compound, system, experiment, method, room-temperature resistivity [uOhm cm]
body-centered cubic Li, P = 1 GPa, Li (Im-3m) at ambient pressure: resistivity = 9.3 μΩ cm (293 K), r²SCAN, 10.5